Computed values

crystal & space group & functional & bulk modulus K [GPa] \\
\hline
Ho1 O3 V1 & P2₁/c, monoclinic & r2SCAN+U & 205 \\